Calculated properties

1. triclinic C13H6F5NO2 (#2): r2SCAN+rVV10 shifted to the HSE06 gap direct absorption onset at α = 1 μm⁻¹ 3.61 eV, theoretical onset–gap separation (E_onset − E_gap) 0.06 eV, direct absorption onset at α = 10 μm⁻¹ 3.73 eV, direct contribution to the absorption coefficient at 589 nm 0.00 per μm, limiting efficiency of a 0.5-micrometre-thick solar cell based on the direct absorption spectrum 0.8 %
2. rhombohedral ZnCu2RhSc4 (#166): r2SCAN EFG tensor eigenvalue V_zz for Rh 0.79 ×10²¹ V/m², rhodium electric field gradient (EFG) asymmetry parameter 0.00, EFG tensor eigenvalue V_zz for Cu -0.05 ×10²¹ V/m², copper electric field gradient (EFG) asymmetry parameter 0.00, absolute value of eQV_zz/h at the copper nucleus 0.250 MHz, highest Cu NQR frequency 0.125 MHz
3. hexagonal ordered Ba0.5Sr0.5S (#194): r2SCAN+rVV10 in-plane electron effective mass m*_ab 0.66 m_0, conduction-band effective mass along c 0.47 m_0
4. rhombohedral YbFrSe2 (#166): r2SCAN+rVV10 theoretical electronic band gap 0.00 eV
5. monoclinic MoLiP2O7 (#4): r2SCAN+U elastic stiffness C11 114 GPa, elastic stiffness C12 50.3 GPa, elastic stiffness C13 53.4 GPa, elastic stiffness C22 120 GPa, elastic stiffness C23 59.3 GPa, elastic stiffness C33 120 GPa
6. monoclinic ScCa2TlBr8 (#10): r2SCAN+rVV10 EFG tensor eigenvalue V_zz for Sc 2.59 ×10²¹ V/m², scandium electric field gradient (EFG) asymmetry parameter 0.36, absolute value of eQV_zz/h at the scandium nucleus 13.8 MHz, highest Sc NQR frequency 2.91 MHz
7. trigonal SmTlGeBr6 (#149): r2SCAN+rVV10 shifted to the HSE06 gap (remark: 4f levels left out) direct absorption onset at α = 1 μm⁻¹ 4.19 eV, theoretical onset–gap separation (E_onset − E_gap) 0.32 eV, direct absorption onset at α = 10 μm⁻¹ 4.20 eV, direct contribution to the absorption coefficient at 589 nm 0.00 per μm, limiting efficiency of a 0.5-micrometre-thick solar cell based on the direct absorption spectrum 0.0 %
8. orthorhombic SnCu3F8 (#21): r2SCAN+U average volume of copper atoms by Bader partitioning 12.9 Å3, average volume of tin atoms by Bader partitioning 9.4 Å3, average volume of fluorine atoms by Bader partitioning 15.3 Å3
9. tetragonal SnNi2LaAs (#129): r2SCAN bulk resistivity times mean free path along the axis where the product is largest 34.0 ×10⁻¹⁶ Ω m²
10. MgHf3Co8 (P3m1): r2SCAN crystal density 10.6 g/cc
11. hexagonal Bi2Zr6Sb (#189): r2SCAN hyperbolic bandwidth 0.00 eV, ⟨ε_2^inter⟩ (800–2500 nm) 35
12. tetragonal AgCuY4 (#123): r2SCAN bare intraband plasma frequency ħω_p 2.69 eV, minimum principal-axis bare plasma energy ħω_p,min 1.54 eV, lowest-energy plasmon 11.86 eV, localised surface plasmon Q factor (−ε_1/ε_2) for 633 nm light 0.31, solar absorptance of an opaque sample 43 %, T_lum (film thickness 10 nm) 36 %
13. hexagonal Ga3Ir2Ti3 (#189): r2SCAN bare intraband plasma frequency ħω_p 2.22 eV, minimum principal-axis bare plasma energy ħω_p,min 1.82 eV, lowest-energy plasmon 14.99 eV, localised surface plasmon Q factor (−ε_1/ε_2) for 633 nm light 0.14, solar absorptance of an opaque sample 39 %, T_lum (film thickness 10 nm) 18 %
14. triclinic Li2Ag4P6O18·2H2O (#2): r2SCAN shifted to the HSE06 gap direct absorption onset at α = 1 μm⁻¹ 5.27 eV, theoretical onset–gap separation (E_onset − E_gap) 0.98 eV, direct absorption onset at α = 10 μm⁻¹ 7.44 eV, direct contribution to the absorption coefficient at 589 nm 0.00 per μm, limiting efficiency of a 0.5-micrometre-thick solar cell based on the direct absorption spectrum 0.0 %
15. tetragonal AuMnAsO (#129): r2SCAN+SOC MAE/V -0.83 MJ/m³, magnetocrystalline anisotropy energy -0.39 meV per magnetic atom
16. Y2Co3NiAs4 (P-4m2): r2SCAN Bader partial charge averaged over Y sites 1.74 e, Bader partial charge averaged over Co sites -0.18 e, Bader partial charge averaged over Ni sites -0.16 e, Bader partial charge averaged over As sites -0.70 e
17. monoclinic FeCuBr2Cl2 (#5): r2SCAN+U+rVV10 theoretical minimum direct band gap 1.10 eV
18. hexagonal AlCr2B6 (#191): r2SCAN reflectance at 450 nm 48 %, reflectance at 550 nm 52 %, reflectance at 633 nm 49 %, reflectance at 650 nm 49 %
19. orthorhombic In8Ni7Pr4 (#65): r2SCAN nearest-neighbour Ni–Ni distance 2.39 Å, NN Ni–In separation 2.48 Å, NN Pr–Ni separation 2.84 Å
20. orthorhombic Pt4RhLa (#65): r2SCAN bulk resistivity times mean free path along the axis where the product is largest 18.0 ×10⁻¹⁶ Ω m²
21. rhombohedral UHSe2 (#160): r2SCAN+rVV10 mean energy of the filled selenium 4p states measured from the valence band edge -2.09 eV
22. monoclinic Pt2CuSe4 (#10): r2SCAN bandgap calculated with spin–orbit coupling (SOC) 0.00 eV
23. cubic AlCrV6 (#200): r2SCAN occupation n_3d per V atom 4.0, V 3d-band center vs. E_F (occupied states) -1.40 eV, occupation n_3d per Cr atom 5.1, Cr 3d-band center vs. E_F (occupied states) -1.74 eV, occupation n_3p per Al atom 2.6, Al 3p-band center vs. E_F (occupied states) -2.66 eV
24. orthorhombic Ag3PdLa3 (#44): r2SCAN mean atomic volume 26.7 Å³/atom